Crystal  Space group  Case  Theory  Result
Y2GeSiO7  Cm, monoclinic  -  PBE  lowest ω_opt(Γ) (< 0 if imaginary) 89.22 cm⁻¹; orientationally averaged electronic relative permittivity εr,∞ 3.345
Ge4NF4Cl  Cm  -  rVV10  lowest ω_opt(Γ) (< 0 if imaginary) 11.15 cm⁻¹
MoTa2  P-3m1, trigonal  at the lattice parameters of NbTa2  PBEsol  lowest ω_opt(Γ) (< 0 if imaginary) 115.0 cm⁻¹
Ruddlesden-Popper Ba2PbO4  I4/mmm  +3.6% shear strain between [001] and [110]  PBE  lowest ω_opt(Γ) (< 0 if imaginary) 58.57 cm⁻¹; orientationally averaged electronic relative permittivity εr,∞ 5.189; zero-frequency electronic refractive index (directional average) 2.278
ordered Ba0.5Sr0.5O  P4/mmm, tetragonal  -  PBEsol+D3(BJ)  lowest ω_opt(Γ) (< 0 if imaginary) -65.44 cm⁻¹
Hf2Zr4C3N3  Cm, monoclinic  -  MACE-MPA-0 (machine-learned potential)  lowest ω_opt(Γ) (< 0 if imaginary) 105.1 cm⁻¹
TaSiC2  P6_3mc, hexagonal  -  PET-OMat-S (machine-learned potential)  lowest ω_opt(Γ) (< 0 if imaginary) 60.40 cm⁻¹
Ga2Al3N4As  R3m, rhombohedral  -  PET-OMAD-S (machine-learned potential)  lowest ω_opt(Γ) (< 0 if imaginary) 66.64 cm⁻¹
In2GaN3  Imm2, orthorhombic  -  r2SCAN  lowest ω_opt(Γ) (< 0 if imaginary) 107.4 cm⁻¹
NaYO2  I4_1/amd, tetragonal  at the lattice parameters of NaLuO2  PBE  lowest ω_opt(Γ) (< 0 if imaginary) 89.65 cm⁻¹
NbMnCo3Cu3  P-4m2, tetragonal  -  SevenNet-l3i5 (machine-learned potential)  lowest ω_opt(Γ) (< 0 if imaginary) 59.67 cm⁻¹
WMo2  P-3m1, trigonal  ε_[0001] = -1.5%, uniaxial  EAM (force field)  lowest ω_opt(Γ) (< 0 if imaginary) 156.1 cm⁻¹